First-principles data

Q: What does r2SCAN+rVV10 give for HoCrO3 in Pnma?
A: The effective mass of electrons is 1.30 mₑ.